Calculated properties

AM05 gives FeB-type zirconium monogermanide a density of electronic states g(E) within roughly 0.4 eV on either side of the Fermi level of 0.326 states/eV per atom. PET-OMat-S (machine-learned potential) gives Mg3Hf2TiZr3Pd3 (space group Cmm2) a bulk elastic modulus of 78 GPa. GGA-PBEsol predicts that LaIr2GeSi (space group I4mm) has an in-plane ρ0 × λ (⊥ c) of 25.47 10⁻¹⁶ Ω m², a ρλ figure of merit for c-axis transport of 11.15 10⁻¹⁶ Ω m², an isotropic Poisson ratio (VRH) of 0.240, a longitudinal sound velocity vl (polycrystalline) of 4.953 km/s, a transverse sound velocity vt of the polycrystalline aggregate of 2.897 km/s and a Debye temperature from elastic constants of 366.6 K. vdW-DF3-opt1 predicts that Mg2C (space group Fm-3m) (-1.5% biaxial strain in the (001) plane) has a calculated smallest direct gap of 1.693 eV.